DFT results

cubic InSc$_3$N$_4$ (No. 221), -3% uniaxial deformation along [111], cell otherwise fixed / r²SCAN / mean distance to the nearest neighbour: 2.254 Å / shortest distance from N to its first shell of neighbours: 2.254 Å / longest distance from N to its first shell of neighbours: 2.254 Å